{"compound": "GaGe14VO32", "space_group": "Cm", "method": "r²SCAN+rVV10", "formation energy [eV/atom]": -1.94}
{"compound": "Ir2W", "space_group": "Cmcm", "system": "(001) facet", "method": "RPBE", "adsorption energy of N by RPBE [eV]": -1.17, "adsorption energy of O by RPBE [eV]": -0.92, "adsorption energy of N less that of O by RPBE [eV]": -0.25}
{"compound": "BiAuCa", "space_group": "P4/nmm", "method": "r²SCAN+rVV10", "density [g/cm³]": 9.28, "cohesive energy [eV/atom]": 3.52, "states at Fermi level [per eV per atom]": 0.182}
{"compound": "Ca5Sb3F", "space_group": "P63/mcm", "method": "r2SCAN", "energy above competing phases [meV/atom]": 8}
{"compound": "Bi2O2S", "space_group": "Pnnm", "method": "HSE06", "calculated least direct gap [eV]": 2.04}
{"compound": "Sr2H3I", "space_group": "P-3m1", "method": "r2SCAN", "formation energy [eV/atom]": -1.01}
{"compound": "Au2ScYb", "space_group": "Fm-3m", "system": "(111) facet", "method": "r²SCAN+rVV10", "surface energy [J/m2]": 1.38}
{"compound": "HfPbSe3", "space_group": "Pnma", "system": "H_i", "method": "the study of a defect in HSE06 (on r²SCAN+rVV10's structures)", "defect's donor level by HSE06, below the conduction-band bottom [eV]": 0.45, "defect's acceptor level by HSE06, above the valence-band top [eV]": 1.12, "defect's deepest level by HSE06, from the nearer band edge [eV]": 0.45}
{"compound": "TlLiO2", "space_group": "I41/amd", "method": "r2SCAN", "formation energy [eV/atom]": -1.24}
{"compound": "Ru2MoTiAs2", "space_group": "P21/m", "method": "r2SCAN", "formation energy [eV/atom]": -0.49}
{"compound": "MgO: MgO with 2 B and 1 H added, and 3 Mg removed, in charge state −2, structure ccf459", "method": "Our DFT code (PBEsol)", "energy from the start [eV]": -2.99}
{"compound": "SnInPt2La2Ge2", "space_group": "Pmmn", "method": "r2SCAN", "formation energy [eV/atom]": -0.98}
{"compound": "Ir3Zr5Si", "space_group": "P63/mcm", "system": "(11-22) facet, a different cut", "method": "r2SCAN", "work function [eV]": 3.86}
{"compound": "Si: silicon with 3 H added, structure 74cd87", "method": "Our DFT code (PBEsol)", "energy from the start [eV]": -0.26}
{"compound": "AuLa2O2", "space_group": "I4/mmm", "method": "r²SCAN+rVV10", "formation energy [eV/atom]": -2.77}
{"compound": "MgBa2Ge2", "space_group": "Cmcm", "method": "r2SCAN", "density [g/cm³]": 4.80, "energy above competing phases [meV/atom]": 17, "cohesive energy [eV/atom]": 3.36, "states at Fermi level [per eV per atom]": 0.13}
{"compound": "Ir2Y2I", "space_group": "P-6m2", "method": "PBE", "formation energy [eV/atom]": -0.89}
{"compound": "BaBe3O4", "space_group": "P-62c", "method": "G0W0@r²SCAN", "least direct gap by G0W0 from r2SCAN [eV]": 6.85, "excess of the least direct gap over the band gap by G0W0 from r2SCAN [eV]": 0.11}
{"compound": "magnesium-doped AlN with a dopant concentration of 10^16.7 cm⁻³, annealed at 800 °C after growth at 1400 °C, an anion share of 0.9 and a hydrogen partial pressure of 10^−2 bar", "method": "VASP (PBEsol)", "remark": "hydrogen from H2 or its compound with the anion, whichever gives it the lower chemical potential", "acceptor level [eV]": 0.253}
{"compound": "In2HfI6", "space_group": "P21/c", "method": "r²SCAN+rVV10", "net magnetic moment [μB/atom]": 0.00}
{"compound": "Sr2PdAs2", "space_group": "Immm", "system": "(211) surface", "method": "r2SCAN", "surface energy [J/m2]": 0.68}
{"compound": "Sn2Pt6P", "space_group": "I4/mmm", "method": "r2SCAN", "formation energy [eV/atom]": -0.41}
{"compound": "PbThP2O8", "space_group": "I-4m2", "method": "r2SCAN", "net magnetic moment [μB/atom]": 0.00}
{"compound": "Zr3Si4Te2", "space_group": "I4/mmm", "method": "r2SCAN", "density [g/cm³]": 5.47, "energy above competing phases [meV/atom]": 80, "cohesive energy [eV/atom]": 5.21, "states at Fermi level [per eV per atom]": 0.32}
{"compound": "NbS2I2", "space_group": "P-1", "system": "(001) facet", "method": "r²SCAN+rVV10", "semilocal ionisation energy [eV]": 5.62, "semilocal electron affinity [eV]": 4.09}
{"compound": "gamma-CuI", "system": "H_i", "method": "the study of a defect (r²SCAN, against HSE06's band edges)", "defect's formation energy in mid-gap, under the growth that favours it [eV]": 1.45}
{"compound": "Zr2BBr2", "space_group": "R-3m", "method": "r²SCAN+D4", "formation energy [eV/atom]": -1.36}
{"compound": "Al2SeS2", "space_group": "I41md", "method": "PBE with ACBN0's U's", "mean U of the most electronegative anion's p shell by ACBN0 [eV]": 3.8}
{"compound": "Nb2HSe4", "space_group": "Pmma", "system": "(100) facet", "method": "r2SCAN", "work function [eV]": 5.60}
{"compound": "TlLiK2Cl6", "space_group": "Fm-3m", "method": "r²SCAN+rVV10", "net magnetic moment [μB/atom]": 0.00}
{"compound": "ZrScLiTe4", "space_group": "P3m1", "method": "r²SCAN+D4", "formation energy [eV/atom]": -1.20}
{"compound": "3R-TaS2", "method": "rev-vdW-DF2", "net magnetic moment [μB/atom]": 0.00}